Calculated properties

Formula & Symmetry & Case & Method & Result \\
\hline
HfFeSe & F-43m & +2.4% uniaxial strain along [111] & PET-OMAD-S (machine-learned potential) & energy relative to the unstrained cell 3.768 meV/atom; uniaxial stress, positive in tension 3.180 GPa \\
BaCaSn$_2$O$_6$ & Amm2 & - & SevenNet-0 (machine-learned potential) & bulk modulus 130 GPa \\